Computed values

r²SCAN gives AlNb2Ru3 (P4/mmm) a DOS near E_F (about ±0.2 eV) of 0.762 states/eV per atom.

GGA-PBEsol predicts that CeLiGe (P63/mmc) (remark: without LO-TO splitting) has a highest-frequency Γ mode without LO–TO splitting of 429 1/cm.

r²SCAN predicts that Rb3Cr3Se5S (Cm) has a hole eff. mass (directional harmonic avg.) of 3.589 m_0, a largest normal-mode wavenumber at the simulation cell's Brillouin-zone center of 287.0 1/cm, a maximum local spin moment of 3.071 Bohr magnetons and an energy of mixing ΔE_mix (reference states: RbCrSe2 and RbCrS2, both in space group R3m) of 3.085 meV per atom.

PBEsol+SOC gives CuIn2AsSe2 (I-4m2) (-1.5% biaxial strain in the (001) plane) (remark: without LO-TO splitting) a highest-frequency Γ mode without LO–TO splitting of 225 1/cm.

HSE06 predicts that HfMoS2Te2 (P-3m1) (remark: doubtful: it includes the strain energy of another functional's geometry) has an enthalpy of formation of -0.66 eV per atom.

PET-MAD-S 1.6+D3(BJ) (machine-learned potential) predicts that MgS (P42/mnm) (-2% biaxial strain in the (110) plane) has a strain-induced change in total energy of 5.829 meV per atom and an average in-plane normal stress (+ tensile, − compressive) of -1.972 GPa.

HSE06 predicts that W2Mo (Cmmm) has a DOS near E_F (about ±0.2 eV) of 0.362 states/eV per atom.

PET-OMat-S (machine-learned potential) predicts that Mn3Si2Al (Cmmm) (on the lattice of Mn3Ga2Al) (remark: without LO-TO splitting) has a highest-frequency Γ mode without LO–TO splitting of 322 1/cm.

r2SCAN+SOC gives LaPtSi3 (I4mm) (on the lattice of LaPtGe3) a theoretical E_g of 0.00 eV.

r²SCAN predicts that Cd2Si2P3Sb (C2) has an atomic volume of 23.3 A^3/atom.

PET-MAD-S 1.6 (machine-learned potential) predicts that Lu2Zn2AsSbO2 (P4mm) has a C44 of 20.76 GPa, a Poisson's ratio ν_H in the Hill approximation of 0.311, a speed of sound (longitudinal, polycrystalline) of 3.844 km s⁻¹, a transverse wave speed c_T in a polycrystalline solid of 2.014 km s⁻¹ and a θ_D from elastic constants of 257.8 K.

r2SCAN+SOC predicts that BaZn3Al4 (P4/mmm) has an enthalpy of formation of -0.18 eV per atom.